First-principles data

At the SevenNet-l3i5 (machine-learned potential) level, the (110) surface of LaO (space group Fm-3m) (7.2 Å film) shows a surface energy γ of 0.82 J m-2.